Computed values

Q: What does HSE06-D3(BJ)//r²SCAN+rVV10 with a ωB97M-V cluster correction give for the etch step (*N)SiF3 + HF(g) → *NH + SiF4(g) (HF breaking the last Si-N back bond, with a neighbouring group of the surface as the proton's relay; once the site has reacted with 2 HF; the site also has a dative bond to *NH2) on non-crystalline Si3N4 with surface concentrations [NH2] = 4.3 nm⁻² and [NH] = 4.3 nm⁻² (silicon atom with starting bonds of 1.61, 1.61 and 1.63 Å to fluorine and 1.73 and 2.15 Å to nitrogen, losing the 1.73 Å bond, 1.16 nm² simulation cell) (remark: not checked against measurements; one patch of a glass that a learned potential made; one site of one small amorphous model; the surface is metastable, as it has a lower form)?
A: The adsorption energy of the pre-reaction complex (negative if exothermic) is -0.85 eV.